DFT results

C at the Rh(111)/TiN(001) coincidence interface, one solute atom per 1.00 nm², matched at 16:11 surface cells, rotated by 4.3°, TiN strained by 2.4% and -0.8%; RPBE (remark: not checked against measurements; an idealized interface, with no sites tried inside the TiN); min E_seg vs. interstitial solute in bulk Rh (E_seg < 0: segregation favored): -0.66 eV